Computed values

- Bi2Te3, neutral Bi vacancy (6-fold site) in a sheet, 30-atom cell, Bi-rich: HSE06 (remark: doubtful: it includes the strain energy of another functional's geometry) formation energy 2.43 eV
- pyrochlore Lu2Zr2O7: MACE-MPA-0 (machine-learned potential) volume 13.0 Å³ per atom
- TiTaCo2Al4 in #99, vanadium substituting for tantalum, 1 out of 4: vdW-DF3-opt1 substitution energy 0.18 eV
- PoGa2Se4 in #87: r2SCAN volume 27.6 Å³ per atom